According to r2SCAN, a (010)-oriented surface of Cd₂ZnS₂Te in Cm (film thickness 4.1 Å) has an ionization energy of 6.03 eV.